Q: What does rVV10 give for AlSeAt (C2/m)?
A: The V/N is 33.7 Å^3/atom.

Q: What does evGW0@r2SCAN give for KCaI2Br (P1) (biaxial ε∥ = +2%, (001) plane)?
A: The calculated Eg is 6.49 eV.

Task: estimate the DD-r2SCANH result for B3N2As (I-4m2).
Answer: calculated Eg 1.86 eV

Task: estimate the MS0 result for BeZnSn2As4 (I-42m) (remark: doubtful: it includes the strain energy of another functional's geometry).
Answer: formation energy from the elements -0.21 eV/atom

Task: estimate the DFT (r2SCAN) result for CuAu-I ordered In0.5Ga0.5As (P-4m2) (+2% axial strain in the [001] direction) (remark: doubtful: the differences between the cells may be largely numerical noise or rounding).
Answer: minimum optical phonon frequency ω_min at the Γ point (imaginary modes negative) 67.33 cm⁻¹

Task: estimate the DD-r2SCANH result for TiSi3O8 (Cmmm).
Answer: calculated smallest direct gap 4.387 eV

Task: estimate the DFT (PBEsol) result for TiPt6Pd (P4/mmm) (+1% biaxial strain in the (001) plane).
Answer: N(E) within ~0.2 eV of EF 0.932 states/eV per atom, strain-induced change in total energy 2.827 meV/atom and average in-plane normal stress (+ tensile, − compressive) 2.900 GPa

Task: estimate the hybrid DFT (HSE06) result for Zn2Ga2O5 (R3m) (-3% biaxial strain in the (10-10) plane).
Answer: minimum optical phonon frequency ω_min at the Γ point (imaginary modes negative) 60.23 cm⁻¹